DFT results

3-fold coordinated V_O in HfO2 for Δμ(O) = −2.6 eV
functional: r2SCAN (Freysoldt)
remark: Fermi level 2 eV below the conduction edge
energy of formation: 3.27 eV